DFT results

ordered Ga0.75Al0.25P (space group P-43m), K_i defect, ordered phase of the alloy by r2SCAN with HSE06 band edges (remark: the carriers may be the host's own; a lower state may be missing; a further charge may be stable) → stable dopant charge state q (the only one) 1 e
α-As2Te3 (space group C2/m), Se on Te's site, on the 4i site with 3 As neighbours at a mean 2.80 Å by HSE (remark: a further charge may be stable; this method missed its lab check) → stable dopant charge state q (the only one) 0.00 e
ordered AlSb0.5As0.5 (space group P-4m2), Ga_Al defect, ordered phase of the alloy by r2SCAN+rVV10 with HSE06 band edges → stable dopant charge state q (the only one) 0.00 e
orthorhombic germanium selenide, Ca_Ge defect by r2SCAN+rVV10 with HSE06 band edges → stable dopant charge state q (the only one) 0.00 e
B-Nb2O5 (space group C2/c), Ta on Nb's site by DD-RSH-CAM (remark: a further charge may be stable) → stable dopant charge state q (the only one) 0.00 e
galena (lead sulfide) (space group Fm-3m), Ar_i defect by HSE (remark: a lower state may be missing; this method missed its lab check) → stable dopant charge state q (the only one) 0.00 e